monoclinic barium calcium iron nitride BaCaFeN<sub>2</sub> (C2/m) | PBEsol (remark: not the ground state) | total magnetic moment per atom: 0.37 μ_B/atom
Ir2Co3Ag (P3m1), (11-20) surface, 8.0 Å film | PBEsol | total magnetic moment per atom: 1.02 μ_B/atom
tetragonal hafnium zirconium vanadium nitride HfZr<sub>3</sub>VN<sub>5</sub> (I4mm), (110) surface, 6.7 Å film | HSE12s (remark: not the ground state) | total magnetic moment per atom: 0.18 μ_B/atom
tetragonal intermetallic Ti<sub>3</sub>Co<sub>5</sub>Al<sub>2</sub> (P4/mmm), (110) surface, 6.2 Å film | r²SCAN+rVV10 (remark: doubtful) | total magnetic moment per atom: 0.25 μ_B/atom